DFT results

Task: estimate the GGA-PBEsol result for wurtzite AlN (P63mc) (+1% uniaxial strain along [11-20]).
Answer: ⟨ε_⊥⟩ -0.259 %